compound & functional & remark & reaction energy at infinite separation of the adsorbed species [eV] \\
\hline
H$_{2}$O* → OH* + H* on Mo(111) & optB88-vdW//rev-vdW-DF2 & not checked against measurements & -1.12 \\
HCOOH* + O* → HCOO* + OH* on Ru(10$\bar{1}$5) & rev-vdW-DF2 & not checked against measurements & -0.86 \\